Calculated properties

At the r²SCAN+rVV10 level, the reaction Hf-O + HBr → Hf-Br + H-O of one molecule with one Hf-O bond in non-crystalline Hf$_2$Si$_2$O$_5$N$_2$ (one representative scissile bond of 2.09 Å making angles of 99° and 132° at O, first shells: 5 O and 2 N around the attacked Hf, 3 Hf around the leaving O) (remark: a learned potential made the glass; other bonds change too; the molecule splits at another bond first; the attacked bond doesn't fully break) shows a zero-point correction to the reaction energy (from the free gas and the empty glass) of 0.16 eV.
At the LAK with a full core hole on r²SCAN geometries level, an O atom (neighbours Ga at 1.90 Å (which has 5 O), Ga at 1.91 Å (4 O), In at 2.25 Å (6 O), In at 2.43 Å (6 O); 3.97 Å from the defect) at an O vacancy (charge +2; the missing O was bonded to 1 In and 2 Ga; nearest metals Ga at 2.1 Å, In at 2.4 Å, Ga at 2.6 Å, In at 3.3 Å and In at 3.3 Å) in amorphous oxide of In and Ga in the atomic ratio 2:1 (remark: such values missed their lab check; a learned potential made the glass) shows a shift of the onset of the O K-edge absorption (relative to the same atom without the defect) of 0.30 eV and a shift of the centroid of the O K-edge absorption (relative to the same atom without the defect) of 0.04 eV.
According to r²SCAN+rVV10 on rev-vdW-DF2 geometries, an ordered monolayer of the carboxylic acid C12H22O2 (R-COOH → RCOO* + ½ H2, R = undec-10-enyl) on (0001) face of bare cobalt (remark: not checked against measurements; a small difference, which magnifies errors) has a reaction energy per added molecule (on going from 3.81 to 4.76 per nm², negative if favourable) of -1.9 eV and a reaction energy per added molecule (on going from 4.76 to 5.44 per nm², negative if favourable) of -1.8 eV.
At the HSE06 on r²SCAN geometries level, an O atom (bonded to 2 In and 2 Zn; 2.84 Å from the defect) at interstitial H (charge -1; as H on metal; nearest metals In at 1.8 Å, Zn at 1.9 Å, Zn at 2.5 Å, Zn at 3.0 Å and Zn at 3.0 Å) in amorphous In-Ga-Zn-O (In:Ga:Zn = 1:3:6) (remark: such values missed their lab check; a learned potential made the glass; usually not the lowest form at this charge) shows a quadrupole coupling C_Q of ¹⁷O of -2.63 MHz.